Simulation summary

Q: What does r2SCAN shifted to the HSE06 gap give for Na2MgScF7 [Imma]?
A: The refractive index along the a axis at 589 nm is 1.40, the index of refraction along b at a wavelength of 589 nm is 1.40 and the refractive index n in the crystallographic c direction at λ = 589 nm is 1.39.

Task: estimate the r2SCAN+U shifted to the HSE06 gap result for BaNiAtO6 [C2].
Answer: 589 nm refractive index for polarization 10° off the c-axis 2.10, index of refraction along b at a wavelength of 589 nm 2.43 and refractive index at 589 nm for light polarized at 12° to a 2.44

Task: estimate the r2SCAN+rVV10 shifted to the HSE06 gap result for RbPSe2S [Immm].
Answer: refractive index along the a axis at 589 nm 2.67, index of refraction along b at a wavelength of 589 nm 2.13 and refractive index n in the crystallographic c direction at λ = 589 nm 2.41

Q: What does r2SCAN+U shifted to the HSE06 gap give for monoclinic MnBaB2O5 [P21/c, #14]?
A: The 589 nm refractive index for polarization 34° off the c-axis is 1.71, the index of refraction along b at a wavelength of 589 nm is 1.73 and the refractive index at 589 nm for light polarized at 37° to a is 1.75.